{"formula": "beta-Si3N4", "case": "O at an interstitial site neighboring a substitutional C impurity at the Si site, charge -1, spin 1/2, about C1 symmetry, nucleus: Si with 4 N at 1.71 to 1.75 Å, 1.71 Å from the atom with the most spin", "xc": "PBEsol on HSE06 geometries", "remark": "this charge is never the stable one; the isotropic part lacks core polarization", "isotropic ²⁹Si hyperfine coupling a [MHz]": 25.7, "axial ²⁹Si hyperfine coupling b (A∥ = a + 2b) [MHz]": -0.84}
{"formula": "a-InGaZnO4 (cooling rate 3 K/ps)", "case": "O atom (neighbours Zn at 1.95 Å (which has 4 O), In at 2.07 Å (5 O), In at 2.08 Å (4 O); 2.57 Å from the defect) at an O vacancy holding two H (charge 0; as two H on metals; the missing O was bonded to 2 In, 1 Ga and 1 Zn; nearest metals Ga at 1.7 Å, Zn at 2.0 Å, In at 2.2 Å, In at 2.6 Å and Zn at 3.3 Å)", "xc": "r2SCAN", "remark": "not checked against measurements; a learned potential made the glass; with the core hole its sign may differ", "initial-state O 1s binding-energy shift (relative to its element's mean in the defect-free film) [eV]": 0.28, "initial-state O 1s binding-energy shift (relative to the same atom without the defect) [eV]": 0.52}
{"formula": "indium zinc oxide (amorphous, 1 In per 1 Zn)", "case": "O atom (bonded to 3 In and 1 Zn; 3.61 Å from the defect) at an O vacancy holding two H (charge 0; as two H on metals; the missing O was bonded to 2 In and 1 Zn; nearest metals Zn at 1.9 Å, In at 2.0 Å, In at 2.1 Å, In at 3.1 Å and In at 3.4 Å)", "xc": "LAK on r²SCAN geometries", "remark": "such values missed their lab check; a learned potential made the glass; includes a lasting rearrangement of the glass", "quadrupole coupling C_Q of ¹⁷O [MHz]": 1.62}
{"formula": "indium zinc oxide (amorphous, 1 In per 5 Zn)", "case": "O atom (neighbours Zn at 1.97 Å (which has 4 O), In at 2.13 Å (4 O), Zn at 2.23 Å (5 O), In at 2.23 Å (4 O); 2.23 Å from the defect) at an O vacancy (charge +1; the missing O was bonded to 3 In; nearest metals In at 2.0 Å, In at 2.0 Å, In at 2.2 Å, Zn at 3.2 Å and Zn at 3.2 Å)", "xc": "LAK on r²SCAN geometries", "remark": "a learned potential made the glass; it may ionize in a larger cell; this form is never the stable one in HSE06", "net s spin on the atom (in its PAW sphere) [electrons]": 0.007, "net p spin on the atom (in its PAW sphere) [electrons]": 0.062}
{"formula": "the second transition state in the aqueous oxidation of the Ge-H bond of Ge(SiH3)2(OH)-H (a cluster model of SiGe) by HO2⁻", "case": "3 further explicit waters, etchant at 1 mol/L, multistep oxidation; at this point: H-O forms, Ge-H breaks and O-O breaks", "xc": "ωB97M-V/SMD//B3LYP-D4", "remark": "probably too high, as this functional overestimates saddles with a long O-O bond", "Ge-H Wiberg bond order (bond to the leaving group)": 0.58, "intrinsic atomic orbital charge on the central Ge [e]": 0.59, "intrinsic atomic orbital charge on the leaving H [e]": -0.02}
{"formula": "a-SiO2 (4.1 OH/nm²)", "case": "reaction O-H* + HfCp2Me2 → O-Hf(C5H5)2Me* + CH4 (HfCp2Me2 = bis(cyclopentadienyl)dimethylhafnium) at a full inhibitor layer of bis(dimethylamino)dimethylsilane (bound by SiMe2(NMe2)2 + H* → SiC4H12N* + C2H7N; 2.1 per nm²), A = 1.45 nm², P = 10 Pa", "xc": "transition-state theory on rev-vdW-DF2//r²SCAN+rVV10", "remark": "not checked against measurements; one patch of a glass that a learned potential made; the slab has a lower form; with estimated vibrations", "Arrhenius activation energy of the reaction from the adsorbed state (250 °C) [eV]": 1.61, "log10 of the rate constant of the reaction from the adsorbed state in s⁻¹ (250 °C)": -4.1, "log10 of the reverse rate constant in s⁻¹ (250 °C)": -5.2, "log10 of the reaction probability per collision (250 °C)": -15.3}
{"formula": "a 3-atom Cu cluster on Ag(111)", "case": "lowest form found, unreacted with the surface", "xc": "RPBE", "remark": "the same calculation in r2SCAN+rVV10 missed its lab check", "binding energy per atom against isolated adatoms (positive if bound) [eV]": 0.22, "energy to detach one atom as an isolated adatom [eV]": 0.47, "energy per atom relative to the bulk metal [eV]": 0.87, "binding energy per atom against free atoms (positive if bound) [eV]": 2.17}
{"formula": "cyclo-CCCCH(O)CHCH adsorbed on Mo(321)", "xc": "RPBE//rev-vdW-DF2", "remark": "the same calculation in rev-vdW-DF2 missed its lab check", "formation energy (against H2O(g), CH4(g) and H2(g)) [eV]": 7.53}
{"formula": "orthorhombic HfO2(100)/amorphous SiO2 stack", "case": "Hf atom (bonded to 6 O at 2.00 to 2.21 Å; 1.2 Å into the orthorhombic HfO2 from the interface) in a stack", "xc": "r²SCAN ΔSCF on HSE06 geometries", "remark": "atoms' shifts narrowly missed their lab check; one small model of the interface; the frozen core made Hf's shifts 21% too large in test molecules", "core-level Hf 4f binding-energy shift (relative to the mean line inside the orthorhombic HfO2) [eV]": -0.20}
{"formula": "gaseous Al3(NMe2)3H6 in the saturated vapor over solid Al3(NMe2)3H6", "case": "molecular crystal, space group P21/c, Z = 4 in the primitive cell", "xc": "r²SCAN+rVV10//rev-vdW-DF2", "remark": "the same calculation in rev-vdW-DF2 missed its lab check on differences between like compounds; melting and decomposition are ignored", "mole fraction (at the temperature where the vapor pressure is 1 Torr)": 1}
{"formula": "organosilicate glass (SiCOH) with one methyl group to each Si (modelled as Si22C22O33H66)", "case": "reaction Si-CH3 + H2O → Si-OH + CH4 of one molecule with one Si-CH3 bond, at one 1.84 Å bond picked as typical, with the attacked Si bonded to 3 O and 1 C, and the leaving C to 3 H and 1 Si at angles of 109°, 112° and 112° to the bond", "xc": "transition-state theory on r²SCAN+rVV10", "remark": "not checked against measurements; the glass is a bond-switching model; no tunnelling or back reaction", "log10 of the prefactor in s⁻¹ (including the zero-point term, 25 °C)": 14.5, "log10 of the rate constant in s⁻¹ (once the molecule is beside the bond, 400 °C)": -2.1, "log10 of the rate per bond in s⁻¹ (in equilibrium with the gas at 1 bar, 400 °C)": -7.9, "log10 of the prefactor in s⁻¹ (including the zero-point term, 400 °C)": 13.2, "log10 of the rate constant in s⁻¹ (once the molecule is beside the bond, 900 °C)": 4.1, "log10 of the rate per bond in s⁻¹ (in equilibrium with the gas at 1 bar, 900 °C)": -2.3}
{"formula": "wurtzite AlN with Zn on 8.33% of the cation sites and Hf on 8.33% of the cation sites", "case": "(0001) film at +1% biaxial strain, one quasi-random Al40Zn4Hf4N48 cell", "xc": "r²SCAN+rVV10", "remark": "not checked against measurements", "static permittivity perpendicular to c (at fixed strain)": 8.72, "static permittivity along c (at fixed strain)": 11.63}